* Hf$_2$PtNiGe$_2$ (space group R3m, rhombohedral), using the Ti$_2$PtNiGe$_2$ cell parameters: hybrid DFT (HSE06) calculated energy band gap 1.1 eV
* La2S3 (space group Pnma): hybrid DFT (HSE06) calculated energy band gap 1.7 eV [experiment: La2S3 (phase not stated): band gap = 2.7 eV]
* GaAl$_3$AsP$_2$Sb (space group Amm2, orthorhombic): DFT-PBEsol calculated energy band gap 0.2 eV
* Ga2AlBP4 (space group P3m1), +1.5% biaxial strain in the (10-10) plane: hybrid DFT (HSE06) calculated energy band gap 1.3 eV
* 2H-AlN, +2.25% shear deformation between [0001] and [11-20]: hybrid DFT (HSE06) calculated energy band gap 5.6 eV [experiment: unstrained AlN (2H, P63mc): band gap = 6.2 eV (direct)]
* spinel ZnGa$_2$O$_4$, uniaxial [110] strain of -1.5%: BEEF-vdW calculated energy band gap 2.3 eV
* SrZn2Cl5F (space group Cm): r2SCAN+D4 calculated energy band gap 4.9 eV
* MgZnO2 (space group P4/mmm), -1% uniaxial strain along [110]: evGW0@r2SCAN calculated energy band gap 4.1 eV [experiment: Mg0.5Zn0.5O (alloy): band gap = 4.5 eV (film, metastable solid solution)]